DFT results

1. Mo₂Re₂S₅TeSe₂ (Pm), +1.5% uniaxial strain along [100], other dimensions held: r²SCAN+D3(BJ) average distance from each atom to its closest neighbor 2.426 Å, shortest Mo nearest-neighbour distance 2.385 Å, longest Mo bond length in the first coordination shell 2.724 Å
2. alpha-SnSe (Pnma), +6.75% shear strain between [100] and [001]: r²SCAN+rVV10 average distance from each atom to its closest neighbor 2.750 Å, shortest Sn nearest-neighbour distance 2.740 Å, longest Sn bond length in the first coordination shell 2.782 Å
3. Pb₃CdS₄ (R3̄m), on the lattice of Pb3CdSe4: GGA-PBEsol average distance from each atom to its closest neighbor 2.966 Å, avg. NN distance at the S site (6 neighbors) 2.993 Å
4. Pd₅Cu₃ (I4mm), on the lattice of Ag5Cu3: r2SCAN meta-GGA average distance from each atom to its closest neighbor 2.686 Å, avg. NN distance at the Pd site (12 neighbors) 2.807 Å
5. CdAs2 (I4122), +2% biaxial strain in the (110) plane, other dimensions held: HSE06 hybrid DFT average distance from each atom to its closest neighbor 2.547 Å, shortest Cd nearest-neighbour distance 2.758 Å, longest Cd bond length in the first coordination shell 2.777 Å
6. FeB-type MnB (Pnma), +1.5% uniaxial strain along [010], other dimensions held: GGA-PBEsol average distance from each atom to its closest neighbor 1.980 Å, shortest B nearest-neighbour distance 1.815 Å, longest B bond length in the first coordination shell 1.815 Å
7. Sn₃Pb₃STe₅ (Cm), -2.4% biaxial strain in the (001) plane, other dimensions held: HSE06 hybrid DFT average distance from each atom to its closest neighbor 2.999 Å, shortest Sn nearest-neighbour distance 2.942 Å, longest Sn bond length in the first coordination shell 3.456 Å
8. FeC₄O₄ (Ibam), +2% uniaxial strain along [100], other dimensions held: r²SCAN+rVV10 average distance from each atom to its closest neighbor 1.223 Å, shortest O nearest-neighbour distance 1.151 Å, longest O bond length in the first coordination shell 1.152 Å